First-principles data

[HSE06] 2H-AlN, potassium incorporated on the aluminum sublattice (K_Al), charge +1, spin 3/2, about C3v symmetry, nucleus: K with 5 N at 2.33 to 2.92 Å, part of the defect, 2.33 Å from the atom with the most spin (remark: a state with opposed spins is lower; the ground state is unsure; the isotropic part lacks core polarization): Fermi contact hyperfine coupling of ³⁹K = 21.5 MHz, anisotropic ³⁹K hyperfine constant b (A∥ = a + 2b) = -1.71 MHz